DFT results

GGA-PBE predicts that Au1 Ni3 Sn4 (space group No. 12) has a mass per unit volume of 9.296 g cm⁻³, an average nearest-neighbor distance ⟨dNN⟩ of 2.593 Å, a unit-cell parameter a of 12.56 Å, a cell length b of 4.099 Å, a c of 7.100 Å and a lattice angle β of the conventional cell of 124.1 degrees.

GGA-PBE predicts that Bi1 Li1 O6 Zr2 (space group No. 123) has a mass per unit volume of 5.834 g cm⁻³, an average nearest-neighbor distance ⟨dNN⟩ of 2.224 Å, a unit-cell parameter a of 4.111 Å, a c of 8.328 Å and a mean bond length between the Li site and its 12 nearest neighbours of 3.044 Å.

GGA-PBEsol gives Al1 As2 Ga2 Sb1 (space group No. 119) a mass per unit volume of 4.931 g cm⁻³, an average nearest-neighbor distance ⟨dNN⟩ of 2.499 Å, a unit-cell parameter a of 4.124 Å, a c of 17.35 Å and a mean bond length between the Sb site and its 4 nearest neighbours of 2.599 Å.

DFT-LDA predicts that Be2 Cd1 Ge2 (space group No. 129) has a mass per unit volume of 6.164 g cm⁻³, an average nearest-neighbor distance ⟨dNN⟩ of 2.429 Å, a unit-cell parameter a of 3.829 Å, a c of 10.13 Å and a mean bond length between the Cd site and its 16 nearest neighbours of 3.053 Å.